Simulation summary

crystal & functional & remark & activation energy for adatom exchange with a surface atom [eV] \\
\hline
a single W adatom on one layer of pseudomorphic Ru on Cu(111) & PBEsol & not checked against measurements; the adatom is metastable, as it's lower once it enters or rearranges the surface; it may sink or react before it hops; a lower route may have been missed; the adatom is partly embedded, or the surface buckles under it; the added element's arrangement is assumed & 1.203 \\